When oxygen vacancy in amorphous In–Ta–O (In:Ta = 5:1) (EF = E_CBM, μ = ½E(O₂)) is calculated with HISS (remark: a learned potential made the glass; not checked against measurements; single trapped electrons weren't searched, and may be lower in hybrids; some of its traps are shallow in r2SCAN, and may ionise in a larger cell; at some sites another trap is over 1 eV lower), the standard deviation over sites of the formation energy (charge 0) is 0.66 eV.

When Cl on O's site in amorphous Ga-Zn oxide (Ga:Zn = 1:1) (Fermi level at the conduction band minimum, against ½Cl2 and ½O2) is calculated with HISS (remark: a learned potential made the glass; not checked against measurements; some of its traps are shallow in r2SCAN, and may ionise in a larger cell), the standard deviation over sites of the formation energy (charge -1) is 0.44 eV.